PBE+U predicts that CuFeMnO4 [Cmcm] has a volume per atom of 11.1 A^3/atom.
PBE gives Rb3NiPb4 [Pmmn] a net magnetization of 0.00 μ_B/atom.